Calculated properties

With SOGGA, we obtain for the (010) surface of Cd2Hg2ZnS5 (Cm, No. 8) (slab thickness = 6.1 Å) an electron affinity of 4.25 eV.
Calculations on a neutral O vacancy in CaRu2O6 (P-31m) (27-atom cell, from the pure elements) with vdW-DF2 (remark: doubtful) yield a ΔE_f of 3.05 eV.
With r2SCAN+D3(BJ)-ATM, we obtain for the (11-20) surface of Ba2Zn2O2SeTe (P3m1, No. 156) (slab thickness = 8.4 Å) an E_surf of 0.54 J m-2.
With LDA, we obtain for ZrMnZn2Cu2 (Imm2, No. 44) a magnetocrystalline anisotropy energy (positive for an easy axis) of 0.000 meV per atom, a K_MCA (> 0 for an easy axis) of -0.001 MJ/m³, an orbital moment m_orb of the most strongly magnetic element of 0.035 Bohr magnetons, an enthalpy of mixing ΔH_mix from the F-43m end members ZrMnZn4 and ZrMnCu4 of -23.97 meV per atom, a polycrystalline Poisson's ratio ν (Hill average) of 0.292 and an aggregate compressional wave velocity V_P of 5.433 km s⁻¹.
Calculations on the (001) surface of Cs2NbBr2I4 (C2/m, No. 12) (slab thickness = 13.1 Å) with PBEsol+DMFT yield a calculated E_gap of 0.00 eV.
With r2SCAN, we obtain for H substituting for O (next to 2 Cu) in Sr2CuO3 (Immm) (16.7% H) a DOS within ~0.4 eV of E_F of 0.174 states/eV per atom.
Calculations on Ga substituting for Al (next to 6 Al, 1 Pt and 7 Rh) in Rh5PtAl6 (C2/m) (1 in 18) with r2SCAN yield a DOS within ~0.4 eV of E_F of 0.309 states/eV per atom.
With PET-OMat-S (machine-learned potential), we obtain for MgHf2S4 (C2/m, No. 12) a G_Hill of 37.92 GPa, a polycrystalline Young's modulus (Hill) of 96.44 GPa, a polycrystalline Poisson's ratio ν (Hill average) of 0.272, an aggregate compressional wave velocity V_P of 4.455 km s⁻¹, an isotropic aggregate V_S of 2.494 km s⁻¹ and a Debye characteristic temperature from elastic data of 305.4 K.
Calculations on a free-standing 2D crystal of Ga2SeS (R3m, No. 160) (1L nanosheet) with HSE06@PBE (remark: doubtful) yield an electron affinity of 3.50 eV.
With HSE06, we obtain for the (001) surface of CsAgS3 (C2/c, No. 15) (slab thickness = 10.3 Å) a calculated E_gap of 2.53 eV.
With MS-PBEl, we obtain for Ba2Au5Ag5 (Pmmm, No. 47) a DOS within ~0.4 eV of E_F of 0.389 states/eV per atom.
Calculations on LiBa3SrB3N6 (R-3m, No. 166) with PBEsol yield a harmonic average of the effective mass of holes over crystal directions of 0.765 m_0.
Calculations on Ti6Ga2O (Fm-3m, No. 225) with HISS yield a calculated minimum direct band gap of 0.566 eV and a harmonic average of the effective mass of holes over crystal directions of 1.028 m_0.
With PBE0, we obtain for a neutral cadmium vacancy defect (v_Cd) (site 1 of 2) in MgCd2Te3 (P2_1, No. 4) (24-atom supercell) (remark: doubtful: the moment doesn't fit the electron count, so bands are partly filled on this k-mesh) a calculated largest gap near E_F of 1.836 eV, a calculated E_LUMO − E_HOMO of 0.000 eV, a M_tot per cell of 0.500 Bohr magnetons and a largest single-site spin moment (m_max) of 0.162 Bohr magnetons.
With r2SCAN, we obtain for selenium replacing antimony (Se_Sb) (site 1 of 2) in Zn2Sn2AsSb3 (C2, No. 5) (1 of 12 replaced) an a of 13.79 Å, a lattice parameter b of 6.213 Å, a lattice constant c of 6.213 Å, a mean distance between the dopant and its 4 nearest neighbours of 2.697 Å and a change in cell volume per atom of -0.269 %.
Calculations on platinum replacing palladium (Pt_Pd) (site 1 of 5) in Pd7Ag5 (Pmm2, No. 25) (1 of 21 replaced) with HSE06 yield a substitutional energy of 0.18 eV.
With LDA, we obtain for a neutral aluminum antisite on the platinum site (Al_Pt) (4-fold site) in Sr2Pt3PdAl4 (P-4m2, No. 115) (30-atom cell, chemical potentials of the pure elements) (remark: doubtful: it includes the strain energy of another functional's geometry) a ΔE_f of 1.75 eV.
With r2SCAN, we obtain for a neutral magnesium vacancy defect (v_Mg) in MgZr4InC2 (P-6m2, No. 187) (32-atom cell, chemical potentials of the pure elements) a ΔE_f of 1.89 eV.
With r2SCAN+D4, we obtain for the (101) surface of Au4Cu (I4/mmm, No. 139) (slab thickness = 11.3 Å) a work function Φ of 4.96 eV.
With HSE06, we obtain for PtNiAl3 (P3m1, No. 156) a DOS within ~0.4 eV of E_F of 0.188 states/eV per atom.
Calculations on Mg4ScSe5 (I4/mmm, No. 139) with PBEsol yield a calculated E_gap of 0.00 eV.
With r2SCAN, we obtain for a neutral Sr vacancy in SrCa2YSe4 (P2/m) (32-atom cell) an average nearest-neighbor outward relaxation at the defect site of -0.011 Å and a greatest distance moved by any host atom of 0.092 Å.
With r2SCAN, we obtain for neutral interstitial lithium (Li_i) in Rb2LiVBr6 (P-3m1, No. 164) (30-atom supercell) a greatest distance moved by any host atom of 0.727 Å.
With rVV10, we obtain for Mo3SnS4Se4 (P3m1, No. 156) a DOS within ~0.4 eV of E_F of 0.224 states/eV per atom.